| crystal | space group | system | theory | remark | result |
|---|---|---|---|---|---|
| Cd3Zn2Se5 | R3m | +1.5% biaxial strain in the (11-20) plane | DFT-PBEsol | - | hole effective mass (harmonic mean over directions) 0.161 mₑ; E_strain 3.032 meV atom⁻¹; mean in-plane stress σ∥ (positive = tensile) 1.377 GPa |
| B1 calcium selenide | - | - | revPBE | - | hole effective mass (harmonic mean over directions) 0.424 mₑ |
| ScGaB₂N₄ | P4̄2m, no. 111 | - | DFT-PBEsol | - | hole effective mass (harmonic mean over directions) 1.207 mₑ |
| Sr₂ScNbO₆ | P4/mmm, no. 123 | - | AM05 | - | hole effective mass (harmonic mean over directions) 1.473 mₑ |
| SiGe5N8 | Pm | +1.5% biaxial strain in the (001) plane | DFT-PBEsol | doubtful | hole effective mass (harmonic mean over directions) 1.460 mₑ |
| Hf3ZrO8 | I-42m | -2.4% biaxial strain in the (100) plane | DFT-PBE | doubtful | hole effective mass (harmonic mean over directions) 1.105 mₑ; E_strain 17.98 meV atom⁻¹ |
| bismuth(III) sulfide | - | two-dimensional crystal, biaxially strained in plane by -1% | WC | - | hole effective mass (harmonic mean over directions) 0.890 mₑ |
| Hf4SnO10 | C2/m | - | DFT-PBE | doubtful | hole effective mass (harmonic mean over directions) 0.894 mₑ |
| Mo₂SSe₃ | - | two-dimensional crystal, biaxially strained in plane by -0.8% | DFT-PBEsol | - | hole effective mass (harmonic mean over directions) 0.672 mₑ; E_strain 2.095 meV atom⁻¹; average in-plane stress σ2D (+ tensile, − compressive) -1.248 N/m |
| CdHgZn3Te5 | Cc | - | DFT-PBE | - | hole effective mass (harmonic mean over directions) 0.094 mₑ |
| Hf₂TiS₆ | - | two-dimensional crystal | DFT-PBEsol | - | hole effective mass (harmonic mean over directions) 0.201 mₑ |
| MgCaO2 | R-3m | +1% biaxial strain in the (11-20) plane | DFT-PBEsol | - | hole effective mass (harmonic mean over directions) 0.858 mₑ; E_strain 1.759 meV atom⁻¹; mean in-plane stress σ∥ (positive = tensile) 2.711 GPa |